Co21Ge2B6 (space group Fm-3m) by r²SCAN -> DOS at EF 0.78 per eV per atom
AuZn2Sn4 (space group R-3m, no. 166) by r²SCAN -> DOS at EF 0.28 per eV per atom
ThAu2 (space group P6/mmm) by r²SCAN -> DOS at EF 0.53 per eV per atom
SrSc4Mg5 (space group P4/mmm, no. 123) by r²SCAN -> DOS at EF 0.88 per eV per atom
CaRhAu (space group Imma, no. 74) by r²SCAN -> DOS at EF 0.69 per eV per atom
Ag3F5 (space group C2/m, no. 12) by r²SCAN -> DOS at EF 0.27 per eV per atom
TiTa2B6 (space group P6/mmm, no. 191) by r²SCAN -> DOS at EF 0.23 per eV per atom
Sc3Ru2Zn (space group P-3m1, no. 164) by r²SCAN -> DOS at EF 0.42 per eV per atom
LaTaNbGe2 (space group I-4m2, no. 119) by r²SCAN -> DOS at EF 0.33 per eV per atom
Pd2AgSn8 (space group C2/m, no. 12) by r²SCAN -> DOS at EF 0.41 per eV per atom
CaRh2Al3 (space group Cmcm, no. 63) by r²SCAN -> DOS at EF 0.38 per eV per atom
Sc5Hf2Zr4 (space group C2/m, no. 12) by r²SCAN -> DOS at EF 1.22 per eV per atom
Ca2Cu2Au (space group C2/m, no. 12) by r²SCAN -> DOS at EF 0.42 per eV per atom
NbVSe5 (space group P21/m, no. 11) by r2SCAN+rVV10 -> DOS at EF 0.32 per eV per atom
Mo2Mn4Zn3C3 (space group C2/c) by r²SCAN -> DOS at EF 0.14 per eV per atom
ScMgMo (space group P4/nmm) by r²SCAN -> DOS at EF 0.65 per eV per atom
Sc4PdIn12 (space group Im-3m, no. 229) by r²SCAN -> DOS at EF 0.31 per eV per atom
ZrTaCu (space group P4/nmm, no. 129) by r²SCAN -> DOS at EF 0.86 per eV per atom
ordered Hg0.8Cd0.2Se (space group I-4m2, no. 119) by r2SCAN+rVV10 -> DOS at EF 0.004 per eV per atom
Sc12MgCo5 (space group Immm) by r²SCAN -> DOS at EF 0.82 per eV per atom
MgPd4Sb2 (space group P4/mmm, no. 123) by r²SCAN -> DOS at EF 0.44 per eV per atom
Sc2ZrGa3 (space group Cmmm) by r²SCAN -> DOS at EF 0.61 per eV per atom
SrIn2 (space group P63/mmc) by r²SCAN -> DOS at EF 0.11 per eV per atom
TaCrMn (space group Imma, no. 74) by r²SCAN -> DOS at EF 1.00 per eV per atom